First-principles data

| Compound | Case | Theory | Remark | Nuclear quadrupole coupling constant C_Q of ⁶⁷Zn [MHz] | ηQ |
|---|---|---|---|---|---|
| low-density non-crystalline InGaZnO4 (mass density 5.24 g/cm³) | Zn atom (bonded to 5 O at 1.97 to 2.16 Å), no defects, quench #2 | r2SCAN | such values missed their lab check; a learned potential made the glass; the sign means little, as η is near 1 | 18.7 | 0.90 |